Computed values

With PBEsol ΔSCF on r²SCAN+rVV10 geometries, we obtain for a C atom (in C7H13N2Zr; bonded to H, 2 C and Zr; one of 5 alike) of the adsorbed product of the step O-Zr(C5H5)(NMe2)2* + NH3 → O-Zr(C5H5)(NH2)(NMe2)* + HNMe2 (earlier: ZrCp(NMe2)3 binds at O-H and loses NMe2 as HNMe2) on silanol-terminated SiO2 (α-cristobalite, (101) face) with 4.9 single ≡Si–OH sites per nm² (adsorbed at an areal density of 0.61/nm²) (remark: its lab check passed, but had no case like this; the product may have lower forms) a core-level C 1s binding energy (from the vacuum level of the adsorbate-free surface, calibrated to one measured line) of 290.26 eV.